DFT results

compound, case, functional, remark, recoil energy threshold [eV], ratio of the recoil energy threshold to the removal energy with atoms held fixed
"Si(100)-(2×1), with one NH2 and one H on each dimer, and every NH2 on the same side of the row", "recoil ejection of Si(NH2) from the surface, kick along the outward normal to the group Si(NH2) as a whole, which has 3 Si-Si bonds to the surface and whose Si lies 2.25 Å below the highest atom, 1.18 nm² cell at 0 K", r2SCAN molecular dynamics, this method missed its lab check on differences between elements' cohesive energies; the threshold for a recoil of one of its atoms alone could be quite different, 8.28, 1.34